{"formula": "interfacial diffusion of Ru along the Ti-terminated Rh(111)–TiN(111) coincidence boundary", "case": "matched at 16:13 surface cells, rotated by 13.9°, TiN strained by -0.4% and -0.4%", "xc": "r²SCAN", "remark": "this method missed its lab check; an idealized interface; metastable, as the host can rebuild around the defect", "excess energy of the Ru_Rh–V_Rh defect complex over the most favorable Ru state there [eV]": 1.40}